Simulation summary

| crystal | symmetry | case | theory | remark | result |
|---|---|---|---|---|---|
| one boron atom introduced into the amorphous Ti60Ni40 structure | - | in one cell, at the highest saddle of the easiest endless path, with nearby atoms Ni 1.90, Ni 1.92, Ti 2.19, Ti 2.31, Ti 2.40, Ti 2.41 Å away | r²SCAN | a learned potential made the glass; no mode is imaginary here, as the unstable one also moves the host | B vib. freq. (lowest of 3, fixed host) 255 1/cm; B vibrational frequency (host atoms fixed, middle of three modes) 490 1/cm; highest of the three B vibrational frequencies with host atoms fixed 681 1/cm |
| dissociation of adsorbed Mo(cyclo[CCHCHCHCHCH])(C6H6) into Mo(C6H6)* and cyclo[CCHCHCHCHCH]* on Mo(110) | - | - | harmonic transition-state theory on rev-vdW-DF2 | this method missed its lab check on barriers; an adsorbate's ring lies on the surface, and has nearly left its metal; the saddle has no imaginary mode on a rigid slab | decadic logarithm of the forward rate coefficient in s⁻¹ at 200 °C 3.0; decadic logarithm of the forward rate coefficient in s⁻¹ at 300 °C 4.8; decadic logarithm of the forward rate coefficient in s⁻¹ at 400 °C 6.0; log10 of the reverse rate coefficient in s⁻¹ per surface site at 300 °C, for unit coverages of the reacting species 7.8 |
| amorphous InZnO_x (In/Zn = 1/2) | - | Zn atom (with a share of the trapped electrons; neighbours O at 1.94, 1.98 and 2.02 Å; nearest metal Zn at 2.42 Å; 2.9 Å from the defect) at an O vacancy holding one H (charge -1; as H on metal; the missing O was bonded to 3 In and 2 Zn; nearest metals In at 1.8 Å, Zn at 2.1 Å, In at 2.3 Å, In at 2.8 Å and Zn at 2.9 Å) | LAK on r2SCAN geometries | such values missed their lab check; a learned potential made the glass; it may ionize in a larger cell; metals trap two of the electrons, and in HSE06 such forms are almost never as stable as charge +1 | ⁶⁷Zn NQCC (C_Q) 11.6 MHz; quadrupole asymmetry parameter η 0.30 |
| the gas-phase dissociative electron attachment e⁻ + Mn(EtCp)(OH) → Mn(EtCp)⁻ + OH | - | - | r2SCAN-D4//ωB97X-D3(BJ) | not checked against measurements | minimum energy thermochemically required for the reaction at 0 K 3.72 eV |
| zinc-blende GaP | F-43m | Cd on Ga's site next to Cd on Ga's site, charge -1, spin 1/2, about C2v symmetry, nucleus: P with 3 Ga at 2.33 to 2.35 Å and 1 Cd at 2.53 Å, 3.92 Å from the atom with the most spin, mean of 2 alike | PBEsol on HSE06 geometries | - | ∫(ρ↑ − ρ↓) dV over the atom's Voronoi cell 0.103 electrons |
| am-Ga2O3 | - | Ga atom (bonded to 4 O and 1 H; to 4 O without the defect; 1.97 Å from the defect) at an O vacancy holding one H (charge -1; as H on metal; the missing O was bonded to 3 Ga; nearest metals Ga at 2.0 Å, Ga at 2.0 Å, Ga at 2.6 Å, Ga at 2.7 Å and Ga at 3.0 Å) | r²SCAN | not checked against measurements; a learned potential made the glass; metals trap two of the electrons; without the cell's charged background, about 0.2 eV higher per unit of positive charge; with the core hole its sign may differ | ΔE_B(Ga 1s, initial state) with respect to the pristine-film Ga average -0.06 eV; change in the atom's initial-state Ga 1s binding energy on introducing the defect -0.11 eV |
| the reaction Si2Cl6* → SiCl2SiCl3* + Cl* on Co/Si-terminated CoSi(100) precovered with 2.6 Me-amd per nm² | - | 1.56 nm² cell, Me-amd: N,N'-dimethylacetamidinate | rev-vdW-DF2 | the saddle has no imaginary mode on a rigid slab | stretched Si-Cl bond length in the TS geometry (bond breaking) 2.73 angstrom; Q_ads^TS (Bader, net) -0.99 e; ZPE correction to the forward barrier -0.01 eV |
| Pd | Fm-3m | F_i migration | r2SCAN+rVV10 + harmonic transition-state theory on rescaled r2SCAN geometries and vibrations | not checked against measurements; run without spin, though r2SCAN would give the crystal moments; most of the impurity would be trapped at vacancies, so a measured diffusivity would be lower | log10 of the diffusion coefficient in m²/s at 100 °C -9.5; log10 of the diffusion coefficient in m²/s at 400 °C -8.0; log10 of the diffusion coefficient in m²/s at 800 °C -7.3; activation energy for diffusion from the Arrhenius slope at 400 °C 0.26 eV; base-10 logarithm of the Arrhenius prefactor for diffusion in m²/s at 400 °C -6.1 |
| amorphous SiO2 with 4.1 OH per nm² | - | band of the Si-O stretch of OH bonded to Si (mixed with the motion of the slab's own bonds; the lower in wavenumber of 2 such; 4 modes per cell) at the reacting site before the step O-H* + Hf(NEtMe)4 → O-Hf(NEtMe)3* + HNEtMe, 1.5 nm² cell | r2SCAN+rVV10 | such values missed their lab check in r2SCAN+rVV10; one small patch, and a learned potential made the glass | minimum harmonic wavenumber among the band's modes 917 1/cm; highest harmonic frequency in the band 998 1/cm; harmonic frequency (E ⊥ surface) 992 1/cm; harmonic wavenumber ν̃ probed by an in-plane electric field 952 1/cm |
| the reaction cyclo[CCCCHCHCH]* → cyclo[CCCCCHCH]* + H* on Si/Ti-terminated Ti5Si3(0001) | - | - | optB88-vdW//rev-vdW-DF2 | not checked against measurements; the program warned about an electronic state | energy change of the surface reaction, each species adsorbed on its own 0.32 eV |
| the gas-phase oxidative addition Rh(acac)(CO) + H2S → RhH(acac)(SH)(CO) | - | acac: acetylacetonate | ωB97M-V//ωB97X-D3(BJ) | - | Eckart tunneling correction factor for the highest transition state at 100 °C 1; Eckart tunneling correction factor for the highest transition state at 200 °C 1; Eckart tunneling correction factor for the highest transition state at 300 °C 1; Eckart tunneling correction factor for the highest transition state at 400 °C 1 |
| amorphous InZnO_x (In/Zn = 5/1) | - | In atom (neighbours O at 2.07, 2.13, 2.18 and 2.19 Å; H at 1.85 Å; nearest metal In at 3.15 Å; 1.85 Å from the defect) at an O vacancy holding two H (charge 0; as two H on metals; the missing O was bonded to 3 In; nearest metals In at 2.0 Å, In at 2.1 Å, In at 2.2 Å, In at 3.3 Å and Zn at 3.3 Å) | r²SCAN | such values missed their lab check, which had only other elements; a learned potential made the glass | ¹¹⁵In quadrupole coupling C_Q (eQV_zz/h) 138 MHz; quadrupole asymmetry parameter η 0.78 |
| lone Mn adatom on 1.5% biaxially compressed Cu(100) | - | - | transition-state theory on RPBE with r2SCAN+rVV10's prefactor | not checked against measurements | k_hop per path along the easiest direction (T = 25 °C) 840000 s⁻¹; k_hop per path along the easiest direction (T = 100 °C) 1.8e+07 s⁻¹; k_hop per path along the easiest direction (T = 250 °C) 5.7e+08 s⁻¹; k_hop per path along the easiest direction (T = 400 °C) 3.9e+09 s⁻¹ |
| S on C's site with added H near the interface of SiO2 on 4H-SiC(11-20) | - | 2.2 Å into the 4H-SiC from interface 1 | HSE | one site in one model | total spin magnetization in charge state +1 0.00 Bohr magnetons |
| clean (2 × 1) Si(001) surface | - | band of the symmetric Sn-H stretch of SnH3 bonded to Ge (one mode per cell) at the reacting site after the step SnH4(g) → SnH3* + H* (at neighbouring atoms of two dimers in one row (bare Ge and bare Ge)), cell covering 2.4 square nanometres | GGA-PBEsol | not checked against measurements; the product may have lower forms | out-of-plane IR intensity per cell 32 km/mol |
| Ce-doped wurtzite ZnO with Ce on 2.08% of cation sites and charge-compensating vacancies on 2.08% of cation sites | - | zero external stress, random alloy modelled by one Zn46CeO48 SQS, no domain walls | DFT-LDA | not checked against measurements | elastic stiffness C11 195 GPa; elastic stiffness C12 121 GPa; elastic stiffness C13 109 GPa; elastic stiffness C33 225 GPa; elastic stiffness C44 33 GPa |
| hexagonal GaN | - | Fe–F complex (Fe_Ga–F_i), N↑ − N↓ equivalent to 3 μB at q = +1 and 4 μB at q = 0, higher-lying local minimum at q = +1 | r²SCAN | the same atoms are lower as another defect; the pair isn't bound at some charges; one charge would lose its carrier to a band; such barriers missed their lab check, and real ones can be far lower | ΔE_b for hole capture, q = 0 (classical, from potential energy curves along the configuration coordinate) 0.09 eV |
| [Ru(NO3)2(H2O)4] in aqueous solution | - | octahedral, singlet, ligand bound by 2 O; ligand, in any protonation state: nitrate | B3LYP-D4/C-PCM with no outer waters | - | Ru–ligand bond length (O donor) 2.070 angstrom; shortest bond distance between ruthenium and an aqua ligand 2.131 angstrom; longest Ru–O(H2O) bond 2.139 angstrom |
| reaction Mo((CH3)3CN)2(N(CH3)2)2* → Mo((CH3)3CN)(N(CH3)2)2* + (CH3)3CN* on Mo/Si-terminated tetragonal MoSi2(110) | - | - | optB88-vdW//rev-vdW-DF2 | the same calculation in rev-vdW-DF2 missed its lab check | activation energy (E_a) relative to the adsorbed reactant state 0.55 eV; energy of the activated complex relative to the reactant in the gas phase -2.73 eV |
| Ru2Al3 | I4/mmm | K migration by the vacancy mechanism, on Ru's site, paired with a vacancy of Ru | r²SCAN | - | magnetic moment of K in the lowest-energy state 0 Bohr magnetons; defect relaxation volume in the ground state 13.6 Å^3; shortest K-Al distance in the lowest-energy state 2.61 angstrom |
| diamond(100)-(2×1), with one H on each dimer atom, after replacing 4.0 H per nm² by Br | - | removal of one surface atom as CBr(g), simulation cell with a 1.01 nm² cross-section parallel to the surface | rev-vdW-DF2//r2SCAN+rVV10 | not checked against measurements; an upper bound | ΔE_rem (minimum over sites found, any ligands supplied by the surface) 9.33 eV |
| amorphous SiO2 with one OH group to six Si (modelled as Si36O75H6) | - | reaction Si-OH + H2S → Si-SH + H2O of one molecule with one Si-OH bond, at one 1.61 Å bond picked for a low transition state, with the attacked Si bonded to 4 O, and the leaving O to 1 H and 1 Si at an angle of 119° to the bond | r2SCAN on r2SCAN+rVV10 geometries | barely checked against measurements; the glass is a bond-switching model; probably about 0.2 eV too low, to judge by coupled cluster on molecules; the highest of 2 saddles | ΔE‡ (relative to the separated gas molecule and glass) 1.54 eV; transition-state energy above the molecule's lowest state beside the bond 1.73 eV |
| adsorbed OH on Rh(111) (cyclopentadienyl precoverage 1.9 nm⁻²) | - | 1.57 nm² of surface per periodic cell | RPBE//rev-vdW-DF2 | the same calculation in rev-vdW-DF2 missed its lab check on clean surfaces | ΔE_f [H2O(g)/H2(g) reference] 0.51 eV |
| amorphous HfO2 on single-layer WS2 | - | Hf atom (bonded to 5 O at 1.93 to 2.12 Å; 2.5 Å from the defect's centre; 2.0 Å into the amorphous HfO2 from the interface) at an O vacancy (charge +2; 2.1 Å into the amorphous HfO2 from the interface) in a stack | r2SCAN ΔSCF on HSE06+D3(BJ) geometries | atoms' shifts narrowly missed their lab check; one small model of the interface; includes a wider rearrangement of the stack; the frozen core made Hf's shifts 21% too large in test molecules | defect-induced shift in the Hf 4f binding energy of the same atom 0.45 eV |
| the reaction CH2CHCH2* → CH2CHCH* + H* on Si-terminated MnP-type RhSi(011) (axes b < a < c) precovered with 10.1 Si per nm² | - | 1.58 nm² cell | r2SCAN+rVV10//rev-vdW-DF2 | the same calculation in rev-vdW-DF2 missed its lab check on clean surfaces' barriers; the surface itself rearranges; the search may have missed a lower arrangement of the layer | E_a,rev (from separately adsorbed products) 2.13 eV; transition-state destabilisation relative to the clean surface, both energies referenced to the gas (positive = less stable) 0.42 eV |
| first intermediate in the aqueous cleavage of the Si-N bond of Si(NH2)2(OH)-N(SiH3)2 (a cluster model of silicon nitride) by HF2⁻ with NH4⁺ | - | 3 further explicit waters, etchant at 1 mol/L, its parts already together, associative path; at this point: adduct | ωB97M-V/SMD//B3LYP-D4 | - | Si(central)–N(leaving) Wiberg index 0.66; IAO charge on the central Si atom 1.79 e; IAO charge q(N) of the leaving atom -1.34 e; Si–F Wiberg index for the newly created bond 0.47 |
| reaction ScI3* + Si* → ScI2* + SiI* on Sc/Si-terminated ScSi(010) (axes c < a < b) | - | - | rev-vdW-DF2 | this method puts whole depositions too far uphill | energy change of the surface reaction, each species adsorbed on its own 1.47 eV |
| amorphous Al2O3 with 7.2 OH groups/nm² | - | O atom (bonded to C and Hf, and to Al of the surface) of intact adsorbed Hf(OtBu)4, adsorbed at an areal density of 0.45/nm² | r2SCAN on r2SCAN+rVV10 geometries | one small patch, and a learned potential made the glass; the surface is metastable, as it has a lower form; partly dissociated, with a bond stretched by over 18%; a bond of the surface opens | atoms-in-molecules (AIM) charge on O in the ground state -1.36 e; Bader atomic charge q(O) in the core-hole final state, hole charge counted -0.79 e; change in adsorbate Bader electron population from the ground state to the core-hole state (overestimates electron transfer) 0.13 |
| the transition state of the gas-phase abstraction Ir(EtCp)(CO)2 + CH3 → Ir(cyclo[C(CH2CH2)CHCHCHCH])(CO)2 + CH4 | - | doublet path | ωB97X-D3(BJ) | - | length of the breaking C–H bond 1.33 angstrom; Mayer bond order of the breaking C–H bond 0.52; C-H distance (forming bond) 1.36 angstrom; Mayer bond order of the developing carbon–hydrogen bond 0.54 |
| TiSi2O6 in non-crystalline form | - | one NO molecule | rev-vdW-DF2 on r2SCAN+rVV10 geometries | not checked against measurements; a learned potential made the glass; the search can miss sites where the gas takes an electron or reacts; in some cells counted from a lower form of the glass, or the top is approximate, as no saddle converged | median percolation barrier for diffusion through 5 glass cells, each measured from its deepest site 1.17 eV |
| low-density non-crystalline InGaZnO4 (mass density 5.24 g/cm³) | - | O atom (neighbours Ga at 1.84 Å (which has 4 O), In at 2.08 Å (5 O), In at 2.18 Å (5 O)), defect-free quenched configuration #6, spectral broadening 1 eV, measured ZnO peak used as the energy calibration standard | LAK with a full core hole on r2SCAN geometries | not checked against measurements; a learned potential made the glass | peak absorption cross section at the oxygen K edge (1st peak out of 3) 1.05 Mb; σ_abs at O K-edge peak 2 of 3 1.01 Mb; absolute height of the 3rd of 3 oxygen K-edge absorption peaks 0.46 Mb |
| O_i near the a-Al2O3/a-In3GaZn2O8 interface | - | site 2.4 Å deep on the a-In3GaZn2O8 side of interface 1, coordination 2 Ga + 1 O for q = +2, 2 Ga + 1 Zn for q = -2 | HSE | one site in one model; a metastable level; the glass itself may hold the carrier; the defect moves or rebonds away from this site; its depth differs with its charge; this method missed its lab check; includes rebonding | ΔQ (0/-1) 18.0 amu^½ Å |